Computed values

We ran r2SCAN meta-GGA on CsTbCdSe3 in No. 63 and found that its shear elastic modulus is 16 GPa and its Young's modulus is 39 GPa. When Ta3AlC in No. 63 is calculated with DFT (PBEsol), the shear elastic modulus is 105 GPa and the Young's modulus is 272 GPa. When La3Al2O7 in I4/mmm is calculated with r2SCAN meta-GGA, the shear elastic modulus is 107 GPa and the Young's modulus is 271 GPa. When Dy4SnTe3 in No. 166 is calculated with r2SCAN+rVV10, the shear elastic modulus is 34 GPa and the Young's modulus is 87 GPa. We ran r2SCAN+rVV10 on WRu2 in Cmcm and found that its shear elastic modulus is 151 GPa and its Young's modulus is 394 GPa. When ZrVAs in No. 139 is calculated with r2SCAN meta-GGA, the shear elastic modulus is 73 GPa and the Young's modulus is 189 GPa. When GaAl2Te3 in No. 12 is calculated with r2SCAN+rVV10, the shear elastic modulus is 14 GPa and the Young's modulus is 34 GPa. We ran r2SCAN meta-GGA on SrNi2Ge in No. 194 and found that its shear elastic modulus is 36 GPa and its Young's modulus is 94 GPa. We ran r2SCAN meta-GGA on CsH2PO3 in P21/c and found that its shear elastic modulus is 7 GPa and its Young's modulus is 18 GPa. When Sc2HfN2 in No. 166 is calculated with DFT (PBEsol), the shear elastic modulus is 48 GPa and the Young's modulus is 130 GPa. When ZnInCl3 in No. 1 is calculated with r2SCAN meta-GGA, the shear elastic modulus is 5 GPa and the Young's modulus is 12 GPa. When InSb2Te in No. 123 is calculated with DFT-LDA, the shear elastic modulus is 22 GPa and the Young's modulus is 58 GPa. We ran r2SCAN meta-GGA on K3Au7 in Cmmm and found that its shear elastic modulus is 15 GPa and its Young's modulus is 42 GPa. When PdAg2 in No. 12 is calculated with r2SCAN+rVV10, the shear elastic modulus is 43 GPa and the Young's modulus is 117 GPa. We ran r2SCAN meta-GGA on Na3NiO3 in No. 2 and found that its shear elastic modulus is 28 GPa and its Young's modulus is 72 GPa. We ran r2SCAN meta-GGA on Na6MnCl8 in No. 225 and found that its shear elastic modulus is 15 GPa and its Young's modulus is 37 GPa. We ran r2SCAN meta-GGA on Sc3SnN in No. 221 and found that its shear elastic modulus is 83 GPa and its Young's modulus is 201 GPa. When Tm2TeO6 in No. 136 is calculated with r2SCAN meta-GGA, the shear elastic modulus is 84 GPa and the Young's modulus is 218 GPa. We ran r2SCAN meta-GGA on SbO2(OH) in Fdd2 and found that its shear elastic modulus is 64 GPa and its Young's modulus is 158 GPa. We ran r2SCAN meta-GGA on ordered In0.5GaAl0.5O3 in No. 33 and found that its shear elastic modulus is 73.4 GPa and its Young's modulus is 194 GPa. When spinel CoGa2O4 is calculated with r2SCAN meta-GGA, the shear elastic modulus is 80 GPa and the Young's modulus is 212 GPa. When TiV3O9 in No. 9 is calculated with r2SCAN+U, the shear elastic modulus is 29 GPa and the Young's modulus is 71 GPa. When ordered In0.5Ga0.5O in No. 46 is calculated with r2SCAN meta-GGA, the shear elastic modulus is 36 GPa and the Young's modulus is 91 GPa. When Sm2Fe5Co12C in No. 12 is calculated with r2SCAN meta-GGA, the shear elastic modulus is 60 GPa and the Young's modulus is 158 GPa.